At the r²SCAN+rVV10 level, an isolated slab with 5 metal-atom layers built from bulk ferroelectric Pca21 ZrO2 in the (111) orientation (Ps along c, 1 × (F⁻ on the + face, H⁺ on the − face) adsorbed per cell of area 46 Å²) (remark: not checked against measurements) shows a change from the bulk in the spacing between cation layers 1 and 2 (counted from the polarization's positive face) of 0.1 %, a change from the bulk in the spacing between cation layers 2 and 3 (counted from the polarization's positive face) of -0.1 %, a change from the bulk in the spacing between cation layers 3 and 4 (counted from the polarization's positive face) of 0.1 % and a change from the bulk in the spacing between cation layers 4 and 5 (counted from the polarization's positive face) of -0.4 %.
At the r²SCAN+rVV10 level, a free-standing (010) slab of monoclinic (P21/c) HfO2 with 6 cation layers (with 2 adsorbed HCl per face in a 26 Å² surface unit cell) (remark: not checked against measurements) shows a change from the bulk in the spacing between cation layers 1 and 2 (counted from the surface, mean of both faces) of -0.3 %, a change from the bulk in the spacing between cation layers 2 and 3 (counted from the surface, mean of both faces) of 0.3 % and a change from the bulk in the spacing between cation layers 3 and 4 (counted from the surface, mean of both faces) of -0.1 %.
At the r²SCAN+rVV10 level, an isolated slab with 3 metal-atom layers built from bulk ferroelectric Pca21 Hf0.5Zr0.5O2 in the (100) orientation (bulk polarization along c, layer-by-layer Hf/Zr ordering, no adsorbates, face labels follow the as-cut polarization) (remark: this method missed its lab check; the film left that phase as it relaxed, and what it became depends on the search) shows a change from the bulk in the spacing between cation layers 1 and 2 (counted from the polarization's positive face) of 2.4 % and a change from the bulk in the spacing between cation layers 2 and 3 (counted from the polarization's positive face) of 2.9 %.